Simulation summary

Formula; Symmetry; Case; Functional; Result
Zr3Pd4 (14-50); R-3, no. 148; -; r2SCAN; work function Φ 4.0 eV
CrSbF10; P21/c, no. 14; -; r²SCAN+U; "G 7 GPa; E-modulus 16 GPa"
Sr16Sc15SbO40; Cm; -; r2SCAN; "mass density 4.46 g/cc; energy above the convex hull of competing phases 104 meV per atom; atomisation energy per atom 6.16 eV/atom"
Ag2NiMnO4; P2/m, no. 10; start: HSE06; spin-polarised G₀W₀@HSE06 (with r²SCAN+U's spin-orbit coupling added); "G0W0(HSE06) quasiparticle gap including SOC 1.83 eV; conduction band edge spin splitting (HSE06+G0W0 with SOC) 0.00 eV; energy of the lowest unoccupied d state above the CBM (G0W0 on HSE06, with SOC) 0.00 eV"
BaPtAu; P-6m2, no. 187; -; r2SCAN; "mass density 10.79 g/cc; energy above the convex hull of competing phases 91 meV per atom; atomisation energy per atom 4.46 eV/atom; DOS at E_F 0.37 per eV per atom"
LiZr3Co8; R3m, no. 160; -; r2SCAN; "mass density 7.72 g/cc; energy above the convex hull of competing phases 49 meV per atom; atomisation energy per atom 4.86 eV/atom; DOS at E_F 1.03 per eV per atom"
NaMo3Se3; P63/m, no. 176; -; r²SCAN+rVV10; cell volume per atom 21 Å^3/atom
Ti3Nb2C4; C2/m, no. 12; -; r2SCAN; "mass density 5.90 g/cc; energy above the convex hull of competing phases 2 meV per atom; atomisation energy per atom 7.23 eV/atom; DOS at E_F 0.36 per eV per atom"